[PBEsol] TiVAs (P4/nmm), (100) facet, 10.6 Å thick layer: work function = 4.0 eV
[PBEsol] cobaltous chromate (Cmcm), (110) facet, 4.5 Å thick layer (remark: doubtful): work function = 6.1 eV
[PBEsol] Ti4CoPd (P4/mmm), (101) surface, 11.4 Å film: work function = 3.3 eV
[r2SCAN] Zr3PtPd2Al3 (P-62m), (10-10) surface, 17.9 Å film: work function = 3.6 eV
[PBEsol] Cs2IrCl4Br2 (I4/mmm), (100) surface, 14.8 Å film: work function = 6.0 eV
[rev-vdW-DF2] HfTa3C2As2 (P3m1), (11-20) facet, 8.3 Å thick layer: work function = 4.4 eV
[HISS] YbPtGe (Pnma), (010) facet, 8.7 Å thick layer: work function = 3.9 eV
[optB88-vdW] Ni7Zn3 (C2/m), (110) facet, 10.3 Å thick layer: work function = 4.3 eV